1. Mg4CdS5 [Cmc21]: r2SCAN density 2.65 g/cm³, energy above competing phases 19 meV/atom, cohesive energy 3.75 eV/atom
2. triclinic Bi2OF4 [P-1]: r2SCAN+rVV10 density 8.39 g/cm³, energy above competing phases 27 meV/atom, cohesive energy 4.02 eV/atom
3. cubic PbPdTi [F-43m]: r2SCAN density 9.75 g/cm³, energy above competing phases -11 meV/atom, cohesive energy 4.25 eV/atom
4. tetragonal PdBe3Te4 [P-4m2]: r2SCAN+rVV10 density 5.71 g/cm³, energy above competing phases 43 meV/atom
5. zinc-blende MnSe [F-43m]: r2SCAN density 4.47 g/cm³, energy above competing phases -204 meV/atom, cohesive energy 3.82 eV/atom [experimental value: MnSe (Fm-3m): cohesive energy = 680 kJ/mol, or 3.52 eV per atom (heats of formation); MnSe (α, NaCl type, Fm-3m): density = 5.456 g/cm³ (X-ray lattice constant)]
6. orthorhombic Ga2Pd6O9 [F222]: r2SCAN density 7.17 g/cm³, energy above competing phases 106 meV/atom, cohesive energy 4.19 eV/atom
7. tetragonal ScHS [I41md]: r2SCAN density 3.46 g/cm³, energy above competing phases 17 meV/atom, cohesive energy 4.66 eV/atom
8. Al2Si2O7 [C2/c]: r2SCAN density 3.19 g/cm³, energy above competing phases 8 meV/atom, cohesive energy 6.46 eV/atom [experimental value: Al2Si2O7 (metakaolinite): density = 2.6 g/cm³ (298 K)]
9. MgBeSiO4 [Pnma]: r2SCAN density 3.02 g/cm³, energy above competing phases 162 meV/atom, cohesive energy 5.95 eV/atom
10. orthorhombic Pd2Sr3S [Cmmm]: r2SCAN density 5.04 g/cm³, cohesive energy 3.92 eV/atom, states at Fermi level 0.198 per eV per atom
11. rhombohedral AuCu3O2 [R-3m]: r2SCAN+U density 8.26 g/cm³, energy above competing phases 109 meV/atom
12. tetragonal PbCa3Se4 [I4/mmm]: r2SCAN+rVV10 density 5.00 g/cm³, energy above competing phases 12 meV/atom, cohesive energy 4.48 eV/atom